[r2SCAN+U+rVV10] BiCoGeO5 [P21/c], no spin: crystallographic density D_x = 7.13 g cm⁻³
[DFT-r2SCAN] TiSnSi [P21, No. 4]: crystallographic density D_x = 4.98 g cm⁻³, ΔE vs. competing phases = 78 meV atom⁻¹, cohesive energy = 4.66 eV atom⁻¹, density of states at the Fermi level = 0.26 per eV per atom
[DFT-r2SCAN] RbNdTa2O6 [Pm]: crystallographic density D_x = 7.55 g cm⁻³, ΔE vs. competing phases = 87 meV atom⁻¹, density of states at the Fermi level = 0.10 per eV per atom
[r2SCAN+D4] C6H4N6Se2 [P-1, No. 2]: crystallographic density D_x = 2.60 g cm⁻³, ΔE vs. competing phases = 280 meV atom⁻¹, density of states at the Fermi level = 0.10 per eV per atom
[r2SCAN+rVV10] RhTiS3 [R-3, No. 148]: crystallographic density D_x = 4.78 g cm⁻³, ΔE vs. competing phases = 73 meV atom⁻¹, cohesive energy = 5.09 eV atom⁻¹, density of states at the Fermi level = 0.34 per eV per atom
[DFT-r2SCAN] Ag2MgO2 [P-3m1]: crystallographic density D_x = 7.47 g cm⁻³, ΔE vs. competing phases = 71 meV atom⁻¹, cohesive energy = 3.83 eV atom⁻¹, density of states at the Fermi level = 0.26 per eV per atom
[DFT-r2SCAN] SrAg2Se2 [I41/amd, No. 141]: crystallographic density D_x = 5.78 g cm⁻³, ΔE vs. competing phases = 38 meV atom⁻¹, cohesive energy = 3.51 eV atom⁻¹
[DFT-r2SCAN] Ni9N [C2/m, No. 12]: crystallographic density D_x = 8.82 g cm⁻³, ΔE vs. competing phases = 56 meV atom⁻¹, cohesive energy = 4.61 eV atom⁻¹, density of states at the Fermi level = 0.92 per eV per atom
[DFT-r2SCAN] Rb3Fe2GaO6 [P21, No. 4]: crystallographic density D_x = 4.39 g cm⁻³, ΔE vs. competing phases = 14 meV atom⁻¹, cohesive energy = 4.47 eV atom⁻¹
[r2SCAN+rVV10] YIF8 [P21, No. 4]: crystallographic density D_x = 4.01 g cm⁻³, ΔE vs. competing phases = 75 meV atom⁻¹, cohesive energy = 4.07 eV atom⁻¹
[DFT-r2SCAN] Bi3RhZrIr3O14 [C2, No. 5]: crystallographic density D_x = 10.02 g cm⁻³, ΔE vs. competing phases = 33 meV atom⁻¹, cohesive energy = 5.01 eV atom⁻¹, density of states at the Fermi level = 0.36 per eV per atom
[r2SCAN+rVV10] Ga2TiS5 [P21/m]: crystallographic density D_x = 3.49 g cm⁻³, ΔE vs. competing phases = 22 meV atom⁻¹, cohesive energy = 4.35 eV atom⁻¹, density of states at the Fermi level = 0.05 per eV per atom